First-principles data

Formula & Space group & Functional & Volume [Å3/atom] \\
\hline
LaMg4Ni & P-62m & r²SCAN & 22.7 \\
Mg14GaBi & P-6m2 & r²SCAN & 22.4 \\